Simulation summary

N-type conduction in ZnSn₂F₆ in P2₁/c was studied in HSE06 with spin–orbit coupling, where its absolute Seebeck coefficient S(T = 300 K) at doping level N = 1e+18 cm⁻³ equals -584 uV/K, its absolute Seebeck coefficient S(T = 300 K) at doping level N = 1e+19 cm⁻³ equals -388 uV/K, its absolute Seebeck coefficient S(T = 300 K) at doping level N = 1e+20 cm⁻³ equals -204 uV/K and its absolute Seebeck coefficient S(T = 300 K) at doping level N = 1e+21 cm⁻³ equals -65 uV/K. Within HSE, holes in PrCuSn in P6₃/mmc is found to have an absolute Seebeck coefficient S(T = 300 K) at doping level N = 1e+18 cm⁻³ of -7 uV/K, an absolute Seebeck coefficient S(T = 300 K) at doping level N = 1e+19 cm⁻³ of -7 uV/K, an absolute Seebeck coefficient S(T = 300 K) at doping level N = 1e+20 cm⁻³ of -7 uV/K and an absolute Seebeck coefficient S(T = 300 K) at doping level N = 1e+21 cm⁻³ of -5 uV/K. Within r2SCAN with spin–orbit coupling, n-type conduction in BaAg₂SiSeS₃ in P1 is found to have an absolute Seebeck coefficient S(T = 300 K) at doping level N = 1e+18 cm⁻³ of -332 uV/K, an absolute Seebeck coefficient S(T = 300 K) at doping level N = 1e+19 cm⁻³ of -151 uV/K and an absolute Seebeck coefficient S(T = 300 K) at doping level N = 1e+20 cm⁻³ of -46 uV/K. N-type conduction in CdPtF₆ in R3̄ was studied in HSE06 with spin–orbit coupling, where its absolute Seebeck coefficient S(T = 300 K) at doping level N = 1e+18 cm⁻³ equals -692 uV/K, its absolute Seebeck coefficient S(T = 300 K) at doping level N = 1e+19 cm⁻³ equals -494 uV/K, its absolute Seebeck coefficient S(T = 300 K) at doping level N = 1e+20 cm⁻³ equals -298 uV/K and its absolute Seebeck coefficient S(T = 300 K) at doping level N = 1e+21 cm⁻³ equals -121 uV/K. Within r2SCAN with spin–orbit coupling, electrons in LuBiO4 in P21/c is found to have an absolute Seebeck coefficient S(T = 300 K) at doping level N = 1e+18 cm⁻³ of -360 uV/K, an absolute Seebeck coefficient S(T = 300 K) at doping level N = 1e+19 cm⁻³ of -175 uV/K and an absolute Seebeck coefficient S(T = 300 K) at doping level N = 1e+20 cm⁻³ of -54 uV/K. Holes in KBePO₄ in Pna2₁ was studied in HSE06 with spin–orbit coupling, where its absolute Seebeck coefficient S(T = 300 K) at doping level N = 1e+18 cm⁻³ equals 665 uV/K, its absolute Seebeck coefficient S(T = 300 K) at doping level N = 1e+19 cm⁻³ equals 467 uV/K, its absolute Seebeck coefficient S(T = 300 K) at doping level N = 1e+20 cm⁻³ equals 273 uV/K and its absolute Seebeck coefficient S(T = 300 K) at doping level N = 1e+21 cm⁻³ equals 104 uV/K. Electrons in BaTi6O13 in P-1 was studied in r2SCAN with spin–orbit coupling (remark: The electrons are so heavy that they may hop rather than move in bands, which the calculation assumes), where its absolute Seebeck coefficient S(T = 300 K) at doping level N = 1e+18 cm⁻³ equals -732 uV/K, its absolute Seebeck coefficient S(T = 300 K) at doping level N = 1e+19 cm⁻³ equals -534 uV/K, its absolute Seebeck coefficient S(T = 300 K) at doping level N = 1e+20 cm⁻³ equals -336 uV/K and its absolute Seebeck coefficient S(T = 300 K) at doping level N = 1e+21 cm⁻³ equals -141 uV/K. N-type conduction in BaLaCuSe₂S in Cmcm was studied in HSE06 with spin–orbit coupling, where its absolute Seebeck coefficient S(T = 300 K) at doping level N = 1e+18 cm⁻³ equals -416 uV/K, its absolute Seebeck coefficient S(T = 300 K) at doping level N = 1e+19 cm⁻³ equals -224 uV/K and its absolute Seebeck coefficient S(T = 300 K) at doping level N = 1e+20 cm⁻³ equals -73 uV/K. Holes in Sc4SeS5 in C2/m was studied in r2SCAN with spin–orbit coupling (remark: The undoped crystal's own electrons and holes change the coefficient by 10 μV/K or more up to 10¹⁹ per cm³ at 600 K and up to 10²⁰ at 900 K, and the second set's often at heavier doping and lower temperature too. Those values, of which some even have their sign reversed, hang on the gap, and on giving electrons and holes the same relaxation time. r2SCAN usually makes a gap too narrow. HSE06 gives these bands a gap of 0.95 eV), where its absolute Seebeck coefficient S(T = 300 K) at doping level N = 1e+18 cm⁻³ equals 534 uV/K, its absolute Seebeck coefficient S(T = 300 K) at doping level N = 1e+19 cm⁻³ equals 342 uV/K, its absolute Seebeck coefficient S(T = 300 K) at doping level N = 1e+20 cm⁻³ equals 176 uV/K and its absolute Seebeck coefficient S(T = 300 K) at doping level N = 1e+21 cm⁻³ equals 58 uV/K. N-type conduction in half-Heusler ThRhSb was studied in r2SCAN with spin–orbit coupling (remark: The undoped crystal's own electrons and holes change the coefficient by 10 μV/K or more up to 10¹⁹ per cm³ at 900 K, and the second set's often at heavier doping and lower temperature too. Those values hang on the gap, and on giving electrons and holes the same relaxation time. HSE06 gives these bands a gap of 1.15 eV), where its absolute Seebeck coefficient S(T = 300 K) at doping level N = 1e+18 cm⁻³ equals -550 uV/K, its absolute Seebeck coefficient S(T = 300 K) at doping level N = 1e+19 cm⁻³ equals -353 uV/K, its absolute Seebeck coefficient S(T = 300 K) at doping level N = 1e+20 cm⁻³ equals -168 uV/K and its absolute Seebeck coefficient S(T = 300 K) at doping level N = 1e+21 cm⁻³ equals -52 uV/K. Within r2SCAN with spin–orbit coupling, holes in KY(BH₄)₄ in Cmcm is found to have an absolute Seebeck coefficient S(T = 300 K) at doping level N = 1e+18 cm⁻³ of 693 uV/K, an absolute Seebeck coefficient S(T = 300 K) at doping level N = 1e+19 cm⁻³ of 495 uV/K, an absolute Seebeck coefficient S(T = 300 K) at doping level N = 1e+20 cm⁻³ of 303 uV/K and an absolute Seebeck coefficient S(T = 300 K) at doping level N = 1e+21 cm⁻³ of 137 uV/K. N-type conduction in PbFCl-type BaHCl was studied in HSE06 with spin–orbit coupling, where its absolute Seebeck coefficient S(T = 300 K) at doping level N = 1e+18 cm⁻³ equals -418 uV/K, its absolute Seebeck coefficient S(T = 300 K) at doping level N = 1e+19 cm⁻³ equals -226 uV/K and its absolute Seebeck coefficient S(T = 300 K) at doping level N = 1e+20 cm⁻³ equals -75 uV/K. N-type conduction in LaLuO₃ in R3̄ was studied in r2SCAN with spin–orbit coupling, where its absolute Seebeck coefficient S(T = 300 K) at doping level N = 1e+18 cm⁻³ equals -445 uV/K, its absolute Seebeck coefficient S(T = 300 K) at doping level N = 1e+19 cm⁻³ equals -252 uV/K, its absolute Seebeck coefficient S(T = 300 K) at doping level N = 1e+20 cm⁻³ equals -98 uV/K and its absolute Seebeck coefficient S(T = 300 K) at doping level N = 1e+21 cm⁻³ equals -74 uV/K. N-type conduction in SnBS₃ in P2₁/c was studied in r2SCAN with spin–orbit coupling, where its absolute Seebeck coefficient S(T = 300 K) at doping level N = 1e+18 cm⁻³ equals -513 uV/K, its absolute Seebeck coefficient S(T = 300 K) at doping level N = 1e+19 cm⁻³ equals -317 uV/K, its absolute Seebeck coefficient S(T = 300 K) at doping level N = 1e+20 cm⁻³ equals -142 uV/K and its absolute Seebeck coefficient S(T = 300 K) at doping level N = 1e+21 cm⁻³ equals -48 uV/K. Within HSE06 with spin–orbit coupling, n-type conduction in AgBiSnS₃ in P2₁/m is found to have an absolute Seebeck coefficient S(T = 300 K) at doping level N = 1e+18 cm⁻³ of -541 uV/K, an absolute Seebeck coefficient S(T = 300 K) at doping level N = 1e+19 cm⁻³ of -344 uV/K, an absolute Seebeck coefficient S(T = 300 K) at doping level N = 1e+20 cm⁻³ of -160 uV/K and an absolute Seebeck coefficient S(T = 300 K) at doping level N = 1e+21 cm⁻³ of -64 uV/K. N-type conduction in Cu₂ZnSiTeS₃ in Cm was studied in HSE06 with spin–orbit coupling, where its absolute Seebeck coefficient S(T = 300 K) at doping level N = 1e+18 cm⁻³ equals -320 uV/K, its absolute Seebeck coefficient S(T = 300 K) at doping level N = 1e+19 cm⁻³ equals -148 uV/K and its absolute Seebeck coefficient S(T = 300 K) at doping level N = 1e+20 cm⁻³ equals -67 uV/K.